crystal  space group  case  functional  remark  work function [eV]
cubic VMnRuCo (110) surface  F-43m, cubic  4.1 Å film  DFT (LDA)  doubtful  4.5